Simulation summary

compound & case & functional & remark & IR band intensity per simulation cell (electric field along the surface normal) [km/mol] \\
\hline
hydroxylated α-cristobalite SiO$_{2}$(101) (single silanols, 4.9 OH/nm²) & band of the bend of OH bonded to Hf and Si (one mode per cell) at the reacting site before the step O-HfBr3* + NH3 → O-HfBr2(NH2)* + HBr (earlier: HfBr4 binds at O-H and loses Br as HBr), 1.6 nm² per periodic cell & HSE06-D3(BJ) & not checked against measurements & 120 \\